Calculations on an O atom (bonded to 1 In and 3 Zn; 3.10 Å from the defect) at an O vacancy (charge +2; the missing O was bonded to 1 In, 1 Ga and 1 Zn; nearest metals In at 2.6 Å, Zn at 2.7 Å, Zn at 2.8 Å, Ga at 2.9 Å and In at 3.1 Å) in amorphous InGaZnO4 (cooled at 270 K/ps) with HSE06 on r2SCAN geometries (remark: such values missed their lab check; a learned potential made the glass; includes a lasting rearrangement of the glass) yield a ¹⁷O NMR quadrupolar coupling parameter C_Q of -2.56 MHz.

With LAK on r2SCAN geometries, we obtain for an O atom (bonded to 4 In; 3.92 Å from the defect) at interstitial H (charge +1; as a hydroxyl; nearest metals In at 2.4 Å, In at 2.4 Å, In at 2.8 Å, In at 2.9 Å and In at 3.3 Å) in amorphous In$_2$O$_3$ (remark: such values missed their lab check; a learned potential made the glass) a ¹⁷O NMR quadrupolar coupling parameter C_Q of -2.19 MHz.

With LAK on r2SCAN geometries, we obtain for an O atom (bonded to 2 In and 1 Zn at 1.90 to 2.05 Å) in amorphous In-Ga-Zn oxide (In:Ga:Zn = 3:1:2) (defect-free, quenched sample 5) (remark: such values missed their lab check; a learned potential made the glass) a ¹⁷O NMR quadrupolar coupling parameter C_Q of 5.28 MHz.

Calculations on an O atom (of a hydroxyl; neighbours In at 2.13 Å (which has 5 O), In at 2.26 Å (6 O), In at 2.56 Å (6 O); H at 0.979 Å; 0.98 Å from the defect) at interstitial H (charge -1; as a hydroxyl; nearest metals In at 2.7 Å, In at 2.7 Å, Ga at 2.9 Å, In at 3.0 Å and In at 3.0 Å) in amorphous In-Ga oxide (In:Ga = 1:1) with HSE06 on r2SCAN geometries (remark: such values missed their lab check; a learned potential made the glass; metals trap two of the electrons, and in HSE06 such forms are almost never as stable as charge +1) yield a ¹⁷O NMR quadrupolar coupling parameter C_Q of -5.27 MHz and an electric field gradient asymmetry parameter of 0.52.

With r2SCAN with semicore states, we obtain for an O atom (bonded to 2 In and 1 Zn at 1.90 to 2.16 Å) in amorphous In-Ga-Zn oxide (In:Ga:Zn = 5:1:6) (defect-free, quenched sample 3) (remark: such values missed their lab check; a learned potential made the glass) a ¹⁷O NMR quadrupolar coupling parameter C_Q of 4.48 MHz.

With LAK on r2SCAN geometries, we obtain for an O atom (bonded to 2 Ga and 1 Zn; 3.84 Å from the defect) at an O vacancy holding two H (charge +2; as one H on metal and a hydroxyl; the missing O was bonded to 2 In and 2 Ga; nearest metals Ga at 1.8 Å, Ga at 2.2 Å, In at 2.4 Å, In at 2.5 Å and Zn at 3.5 Å) in amorphous In-Ga-Zn oxide (In:Ga:Zn = 4:2:3) (remark: such values missed their lab check; a learned potential made the glass) a ¹⁷O NMR quadrupolar coupling parameter C_Q of 3.97 MHz.

With r²SCAN, we obtain for an O atom (bonded to 2 In and 2 Zn; 3.27 Å from the defect) at interstitial H (charge -1; as H on metal; nearest metals Zn at 1.6 Å, Ga at 1.8 Å, In at 3.0 Å, Zn at 3.5 Å and In at 3.5 Å) in amorphous In-Ga-Zn-O (In:Ga:Zn = 2:1:2) (remark: such values missed their lab check; a learned potential made the glass; usually not the lowest form at this charge; includes a lasting rearrangement of the glass) a ¹⁷O NMR quadrupolar coupling parameter C_Q of -1.16 MHz and an electric field gradient asymmetry parameter of 0.67.

With LAK on r2SCAN geometries, we obtain for an O atom (bonded to 3 In and 1 Zn at 1.97 to 2.31 Å) in amorphous In-Ga-Zn oxide (In:Ga:Zn = 5:1:3) (defect-free, quenched sample 3) (remark: such values missed their lab check; a learned potential made the glass) a ¹⁷O NMR quadrupolar coupling parameter C_Q of -1.58 MHz.

Calculations on an O atom (bonded to 3 Ga; 3.65 Å from the defect) at an O vacancy holding one H (charge -1; as H on metal; the missing O was bonded to 1 In and 2 Ga; nearest metals Ga at 1.5 Å, Ga at 1.7 Å, In at 2.7 Å, Zn at 3.1 Å and In at 3.5 Å) in amorphous In-Ga-Zn-O (In:Ga:Zn = 1:3:2) with r²SCAN (remark: such values missed their lab check; a learned potential made the glass; metals trap two of the electrons, and in HSE06 such forms are almost never as stable as charge +1) yield a ¹⁷O NMR quadrupolar coupling parameter C_Q of 5.08 MHz and an electric field gradient asymmetry parameter of 0.18.

Calculations on an O atom (bonded to 1 Ga and 2 Zn at 1.85 to 1.90 Å) in amorphous gallium zinc oxide with an atomic Ga:Zn ratio of 2:1 (pristine, quenched model 1) with r²SCAN (remark: such values missed their lab check; a learned potential made the glass) yield a ¹⁷O NMR quadrupolar coupling parameter C_Q of 5.12 MHz and an electric field gradient asymmetry parameter of 0.73.

Calculations on an O atom (bonded to 1 In, 1 Ga and 2 Zn; 3.74 Å from the defect) at interstitial H (charge -1; as a hydroxyl; nearest metals Zn at 2.4 Å, Zn at 2.5 Å, Ga at 2.5 Å, Ga at 2.8 Å and In at 3.2 Å) in amorphous In-Ga-Zn-O (In:Ga:Zn = 1:1:4) with HSE06 on r2SCAN geometries (remark: such values missed their lab check; a learned potential made the glass; it may ionize in a larger cell; metals trap two of the electrons, and in HSE06 such forms are almost never as stable as charge +1; includes a lasting rearrangement of the glass) yield a ¹⁷O NMR quadrupolar coupling parameter C_Q of 2.08 MHz.

Calculations on an O atom (bonded to 2 In and 2 Zn; to 1 In and 3 Zn without the defect; 3.72 Å from the defect) at an O vacancy holding one H (charge +1; as H on metal; the missing O was bonded to 1 In, 1 Ga and 1 Zn; nearest metals Zn at 1.7 Å, In at 2.1 Å, Ga at 2.5 Å, Ga at 3.0 Å and Zn at 3.6 Å) in amorphous In-Ga-Zn-O (In:Ga:Zn = 2:1:1) with HSE06 on r2SCAN geometries (remark: such values missed their lab check; a learned potential made the glass; includes a lasting rearrangement of the glass) yield a ¹⁷O NMR quadrupolar coupling parameter C_Q of 1.68 MHz.